{"compound": "Ir(CH2CHCH2)(CO)3(ads) on CO-precovered Ir(211) with a CO areal density of 7.7 × 10^14 cm⁻²", "system": "1.82 nm² of surface per periodic cell", "method": "rev-vdW-DF2", "remark": "an adsorbed state may be short-lived; it may split as it lands", "shortest bond from adsorbate Ir to surface Ir [Å]": 2.76, "shortest bond from adsorbate C to surface Ir [Å]": 1.97, "shortest bond from adsorbate H to surface Ir [Å]": 1.86, "longest C-C bond length within the adsorbate [Å]": 1.48, "C-H bond length within the adsorbate [Å]": 1.19, "longest Ir-C bond length within the adsorbate [Å]": 2.19}